Calculated properties

Mg4CuAl [I422, No. 97] by PET-OMat-S (machine-learned potential) -> mean atomic volume 19.6 A^3/atom